First-principles data

crystal	symmetry	case	theory	remark	result
ZnInGaO4	R3m	Hf on Zn's site, ordered model, charge +2, no free-carrier scattering, 1e20 defects/cm³	PBEsol (partly with r2SCAN force constants) + T-matrix and Boltzmann transport	the same calculation in r2SCAN missed its lab check on dopants that give free carriers; the defect's scattering is probably a little low; the real, disordered material conducts heat much less well	average rate of phonon scattering by defects at 0.5 THz 0.028 ns⁻¹; average rate of phonon scattering by defects at 1.5 THz 4.4 ns⁻¹
c-In$_{2}$O$_{3}$	-	B atom occupying an O lattice site (B$_{\mathrm{O}}$), defect charge +5, off-center B resembling an interstitial next to a vacancy, scattering by free carriers excluded, 1e20 defects per cm³	PBEsol (partly with r2SCAN force constants) + T-matrix and Boltzmann transport	the same calculation in r2SCAN missed its lab check on dopants that give free carriers; the defect's scattering is probably a little low	average rate of phonon scattering by defects at 0.5 THz 0.44 ns⁻¹; average rate of phonon scattering by defects at 1 THz 7.5 ns⁻¹; average rate of phonon scattering by defects at 1.5 THz 44 ns⁻¹; average rate of phonon scattering by defects at 2 THz 160 ns⁻¹; average rate of phonon scattering by defects at 3 THz 190 ns⁻¹; average rate of phonon scattering by defects at 4 THz 170 ns⁻¹
zinc-blende SiC	-	In atom occupying a C lattice site (In$_{\mathrm{C}}$), q = +1, S = 2/2, without phonon–carrier scattering, n$_{def}$ = 1×10²⁰ cm⁻³	HSE06 (partly with r2SCAN force constants) + T-matrix and Boltzmann transport	the same calculation in r2SCAN missed its lab check on dopants that give free carriers; the defect's scattering is probably a little low; leaves out scattering by the defect's spin or reorientation; rough, as its electronic state depends on the k-points	average rate of phonon scattering by defects at 2 THz 5.5 ns⁻¹; average rate of phonon scattering by defects at 3 THz 550 ns⁻¹; average rate of phonon scattering by defects at 4 THz 140 ns⁻¹; average rate of phonon scattering by defects at 6 THz 260 ns⁻¹; average rate of phonon scattering by defects at 8 THz 220 ns⁻¹; average rate of phonon scattering by defects at 12 THz 160 ns⁻¹
beta-Ga$_{2}$O$_{3}$	-	Na atom occupying a Ga lattice site (Na$_{\mathrm{Ga}}$), 1 × 10²⁰ charge-neutral defects per cm³ on octahedral gallium sites	HSE06 (partly with r2SCAN force constants) + T-matrix and Boltzmann transport	the same calculation in r2SCAN missed its lab check; the longest shear waves are probably too slow; rough, as an atom is too loosely held to be harmonic	average rate of phonon scattering by defects at 1 THz 11 ns⁻¹
zinc-blende GaAs	F-43m	Ir on Ga's site, charge +1, 1 unpaired electron, no free-carrier scattering, 1e20 defects/cm³	HSE06 (partly with r2SCAN force constants) + T-matrix and Boltzmann transport	the same calculation in r2SCAN missed its lab check on dopants that give free carriers; the defect's scattering is probably a little low; leaves out scattering by the defect's spin or reorientation; rough, as its electronic state depends on the k-points	average rate of phonon scattering by defects at 0.5 THz 2.0 ns⁻¹; average rate of phonon scattering by defects at 1 THz 420 ns⁻¹; average rate of phonon scattering by defects at 1.5 THz 79 ns⁻¹; average rate of phonon scattering by defects at 2 THz 78 ns⁻¹; average rate of phonon scattering by defects at 3 THz 55 ns⁻¹; average rate of phonon scattering by defects at 4 THz 36 ns⁻¹
cubic BAs	F-43m	interstitial Mo, neutral, 1e20 defects/cm³	PBEsol (partly with r2SCAN force constants) + T-matrix and Boltzmann transport	the same calculation in r2SCAN missed its lab check; from a small supercell, whose images affect the defect strongly; the force constants are rough	average rate of phonon scattering by defects at 1.5 THz 1.9 ns⁻¹; average rate of phonon scattering by defects at 2 THz 8.6 ns⁻¹; average rate of phonon scattering by defects at 3 THz 250 ns⁻¹; average rate of phonon scattering by defects at 4 THz 150 ns⁻¹; average rate of phonon scattering by defects at 6 THz 150 ns⁻¹; average rate of phonon scattering by defects at 8 THz 99 ns⁻¹
wurtzite ZnO	P6$_{3}$mc, no. 186	Mo atom occupying a Zn lattice site (Mo$_{\mathrm{Zn}}$), q = +2, S = 2/2, without phonon–carrier scattering, n$_{def}$ = 1×10²⁰ cm⁻³	r2SCAN + T-matrix and Boltzmann transport	this method missed its lab check on dopants that give free carriers; the defect's scattering is probably a little low; leaves out scattering by the defect's spin or reorientation; the longest shear waves are probably too slow; rough, as an atom is too loosely held to be harmonic; its structure depends on the supercell's size	average rate of phonon scattering by defects at 0.5 THz 0.27 ns⁻¹; average rate of phonon scattering by defects at 1 THz 14 ns⁻¹